Simulation summary

[r²SCAN] a-InGaZnO4 cooled at a rate of 270 × 10¹² K/s, O atom (neighbours Ga at 1.78 Å (which has 4 O), Zn at 1.93 Å (5 O), In at 2.16 Å (5 O); 2.53 Å from the defect) at interstitial H (charge -1; as H on metal; nearest metals Zn at 1.7 Å, In at 1.8 Å, Ga at 3.0 Å, Zn at 3.0 Å and Ga at 3.5 Å) (remark: such values missed their lab check; a learned potential made the glass; usually not the lowest form at this charge): electric quadrupole coupling constant C_Q of the O-17 nucleus = 5.45 MHz, ηQ = 0.58